First-principles data

| formula | symmetry | system | method | remark | substitution energy [eV] |
|---|---|---|---|---|---|
| Hf2Zr2CN | Cmmm | Se substitutional on N (SeN), 1-in-4 replacement | DFT-HSE06 | - | 2.7 |
| AlB2-type scandium diboride | P6/mmm | Se substitutional on B (SeB), 1-in-16 replacement | DFT-HSE06 | - | 2.0 |
| Mg3BN3 | P4/mmm | Be substituting for B, 1 in 8 | PET-OMat-S (machine-learned potential) | - | 0.7 |
| NbRh | P2/m | Hf substituting for Nb (site 1 of 2), 1 in 12 | r2SCAN+SOC | doubtful: it includes the strain energy of another functional's geometry | -0.9 |
| Mo7Ag | C2/m | Au substitutional on Ag (AuAg), 1-in-4 replacement | PET-MAD-S 1.6 (machine-learned potential) | - | -0.8 |
| Sr2In3 | C2/m | Ag substitutional on In (AgIn) (9-fold site), 1-in-18 replacement | DFT-r2SCAN | - | 0.5 |
| 1T-vanadium diselenide | - | Nb substitutional on vanadium (Nb_V), 1-in-9 replacement | SevenNet-0 (machine-learned potential) | doubtful: it includes the strain energy of another functional's geometry | -0.4 |
| triclinic niobium trisulfide | - | Cr substitutional on Nb (CrNb) (site 1 of 2), 1-in-8 replacement | r2SCAN+rVV10 | - | 1.6 |
| α-mercury sulfide | - | Mo substitutional on Hg (MoHg), 1-in-12 replacement | DFT (LDA) | doubtful: it includes the strain energy of another functional's geometry | 1.0 |
| PtAgBi6 | R-3 | Cd substitutional on Ag (CdAg), 1-in-4 replacement | DFT-HSE06 | - | 0.0 |
| Ca2Ta2O7 | Fd-3m | Se substituting for O (next to 2 Ta), 1 in 28 | MS0 | doubtful: it includes the strain energy of another functional's geometry | 6.1 |
| ordered In0.6Ga0.4Sb | F222 | Sn substitutional on Sb (SnSb) (site 3 of 3), 1-in-15 replacement | PET-OMAD-S+D3(BJ) (machine-learned potential) | - | 0.6 |
| Y3TaO7 | P-1 | N substitutional on O (NO) (site 1 of 7), 1-in-28 replacement | r2SCAN+D3(BJ)-ATM | doubtful: it includes the strain energy of another functional's geometry | 5.2 |
| W2C | P-31m | Na substituting for W, 1 in 18 | DFT-r2SCAN | - | 1.5 |
| NaFeSO4F | P-1 | Se substitutional on O (SeO) (site 4 of 4), 1-in-16 replacement | DFT-PBEsol | - | 3.5 |
| SrHOCl | P63mc | Br substitutional on Cl (BrCl), 1-in-8 replacement | TPSS | doubtful: it includes the strain energy of another functional's geometry | 0.4 |